Calculated properties

formula; system; theory; alloy formation energy referenced to the corresponding NbW3S4Se4 and NbW3Te4Se4 sheets [meV/atom]
NbSSe4Te3W3; atomically thin sheet; SevenNet-l3i5 (machine-learned potential); 7.426